Calculated properties

* dimerized Si₀.₅Ge₀.₅(100)-(2×1) with all dimer atoms singly capped by hydrogen, etch step H2O2(g) → H2O (near the surface, with no covalent bond to it) + O (on the site's neighbour Si and a further Ge), with the surface's Si-Ge parted (the first reaction of H2O2 near the Si-Si back bond of (*Ge)(*GeH)(*Si)SiH), near the site: one Si that starts bonded to Si at 2.36, Si at 2.36, Si at 2.39 and Ge at 2.41 Å, 1.22 nm² cell: r2SCAN+rVV10 (remark: one random arrangement of the alloy) O-O distance at the transition state (a bond that the reaction breaks) 1.71 Å, lower bound on the transition state's imaginary frequency 362 cm-1